{"formula": "monoclinic AuSiAs", "sg": "C2, no. 5", "xc": "r2SCAN", "remark": "signs depend on the cell's orientation", "piezoelectric stress coefficient (e14) [C/m²]": -0.09, "piezoelectric stress coefficient (e16) [C/m²]": 0.09, "piezoelectric stress coefficient (e21) [C/m²]": 0.07, "piezoelectric stress coefficient (e22) [C/m²]": 0.13, "piezoelectric stress coefficient (e23) [C/m²]": 0.04, "piezoelectric stress coefficient (e25) [C/m²]": -0.14}
{"formula": "rhombohedral HgIn4P4S", "sg": "R3m, no. 160", "xc": "HSE06 with spin–orbit coupling", "undoped conductivity over relaxation time (a, 600 K) [×10¹⁸ per Ω m s]": 4.3e-05, "undoped conductivity over relaxation time (a, 900 K) [×10¹⁸ per Ω m s]": 0.0034, "undoped conductivity over relaxation time (c, 600 K) [×10¹⁸ per Ω m s]": 4.3e-05, "undoped conductivity over relaxation time (c, 900 K) [×10¹⁸ per Ω m s]": 0.0035}